Simulation summary

Zinc on the aluminum site in Zr-Au-Al compound ZrAuAl2 (space group #123) (sublattice concentration 1/16) was studied in HSE06 (remark: doubtful: it includes the strain energy of another functional's geometry), where its energy of substitution equals 0.49 eV.
A (010)-oriented surface of Ga2Al2NP3 (space group #8) (3.7 Å slab) was studied in HSE06, where its surface energy γ equals 0.60 J m⁻².
A neutral nitrogen interstitial defect in lanthanum antimonide (La3Sb) (space group #221) (32-atom supercell, Sb-rich conditions) was studied in PBEsol, where its E_form equals -2.25 eV.
Within r2SCAN, calcium tin selenide (CaSn3Se4) (space group #221) is found to have a V/N of 27.1 Å3/atom.
Within LDA+U, SrCaScCuO6 (space group #216) is found to have a density of states N(E) averaged over approximately EF ± 0.4 eV of 0.463 states/eV per atom.
Within MACE-MPA-0 (machine-learned potential), sodium lithium platinum oxide (NaLi3PtO4) (space group #8) is found to have a Hill-averaged shear modulus GH of 22.78 GPa, a modulus of elasticity (Hill average) of 59.59 GPa, a maximum zone-centre phonon frequency ω_max of the modelled cell of 608.6 cm⁻¹, a mixing energy relative to Li4PtO4 and Na4PtO4 in the I4/m structure of 26.14 meV per atom, a νH of 0.308 and a speed of sound (longitudinal, polycrystalline) of 4.205 km/s.
Within MACE-MPA-0 (machine-learned potential), Ca2Zn2SO3 (space group #25) (remark: doubtful: the cell and its end members may not have kept one structure) is found to have a mixing energy relative to CaZnO2 and CaZnS2 in the Pmmn structure of 135.1 meV per atom.
molybdenum cobalt nickel silicide (MoCoNi2Si5) (space group #44) was studied in HSE06, where its theoretical energy gap equals 0.00 eV.
Within BEEF-vdW, the (100) surface of BaCaLa (space group P4/nmm) (9.8 Å film) is found to have an electron work function of 2.72 eV.
A (11-20)-oriented surface of yttrium platinum telluride (Y2PtTe) (space group #160) (6.2 Å slab) was studied in r²SCAN+SOC (remark: doubtful: it includes the strain energy of another functional's geometry), where its surface energy γ equals 1.07 J m⁻².
A neutral Ru-on-W antisite in Ta3NbW2Ru2 (space group Pmm2) (32-atom cell, from the pure elements) was studied in r2SCAN, where its E_form equals -0.42 eV.
Within r2SCAN, a 2D sheet of hafnium titanium tin sulfide (HfTiSnS6) (space group #8) (2L) is found to have a theoretical direct gap Eg,dir of 1.113 eV.
Within PBEsol, manganese silicide (Mn3Si) (space group #123) is found to have a density of states N(E) averaged over approximately EF ± 0.4 eV of 1.156 states/eV per atom and a spin polarization near EF of 51.03 %.
A neutral Cr-on-Ti antisite in TiCrCo2 (space group P4/mmm) (32-atom cell) was studied in r²SCAN+rVV10 (remark: doubtful), where its density of states N(E) averaged over approximately EF ± 0.4 eV equals 0.509 states/eV per atom, its spin polarization near EF equals 69.77 %, its net spin magnetic moment per cell equals 34.88 μB and its highest spin magnetic moment among all atomic sites equals 2.459 μB.
A 2D sheet of In2Ga4Te3S3 (space group #8) (1 layer thick) was studied in rVV10, where its effective mass of electrons equals 0.25 m_0.
Within r2SCAN, lanthanum yttrium scandium oxide (La2YScO6) (space group #146) (remark: doubtful) is found to have an effective mass of electrons of 1.68 m_0.